First-principles data

PBEsol+D3(BJ) run on AsOF (Cc), (100) biaxial strain, ε = +1% finished: calculated smallest direct gap = 4.236 eV
PBEsol run on La8Ga6AlTl (Fmm2) finished: density of states within about 0.4 eV of the Fermi level = 1.120 states/eV per atom
PBEsol run on AuGaGeSe4 (I-4) finished: elastic Debye temperature = 208.4 K
r2SCAN run on ZrNbW4Cr2N4 (I4mm) finished: volume = 11.8 Å³ per atom
vdW-DF-cx run on In6C3N2 (R-3m) finished: density of states within about 0.4 eV of the Fermi level = 0.106 states/eV per atom
PET-OMAD-S+D3(BJ) (machine-learned potential) run on tetragonal CHN, P = 1.5 GPa finished: volume = 10.7 Å³ per atom
HSE06+D3 run on C12Cl8N4S2 (C2/m), P = 1 GPa finished: volume = 16.3 Å³ per atom
PBEsol run on Y2S2Te (I4/mmm) finished: calculated smallest direct gap = 0.947 eV
PET-OMat-S (machine-learned potential) run on TiV2N (P4/nmm) finished: elastic constant C44 = 52.96 GPa, Poisson's ratio (Hill average) = 0.330, longitudinal speed of sound in a polycrystal = 7.224 km/s, transverse speed of sound in a polycrystal = 3.642 km/s, elastic Debye temperature = 533.9 K
PBEsol run on Fe2CrMn (Fm-3m) finished: volume = 10.8 Å³ per atom
PBEsol run on Li2CaAsP (I4mm) finished: density of states within about 0.2 eV of the Fermi level = 0.174 states/eV per atom
MACE-MPA-0 (machine-learned potential) run on Cr5Co3 (Cmmm) finished: bulk modulus = 185 GPa